Calculated properties

## gallium mononitride, Fe–Mg complex (Fe_Ga–Mg_Ga), charge 0, spin 2, about Cs symmetry, nucleus: Ga with 4 N at 1.91 to 1.98 Å, 3.21 Å from the atom with the most spin, mean of 2 alike
HSE06 hybrid DFT results
remark: the sign means little, as η is near 1
⁶⁹Ga quadrupole coupling constant: 11.9 MHz
EFG asymmetry parameter η: 0.98

## β-Ga2O3 (C2/m), Os on Ga's site, charge +1, spin 1, on the Ga site with 6 O at a mean 2.00 Å, about Cs symmetry, nucleus: Ga with 6 O at 1.92 to 2.09 Å, 3.11 Å from the atom with the most spin, mean of 2 alike
PBEsol on HSE06 geometries results
⁶⁹Ga quadrupole coupling constant: 10.3 MHz
site spin magnetisation (Voronoi-cell integration): -0.002 electrons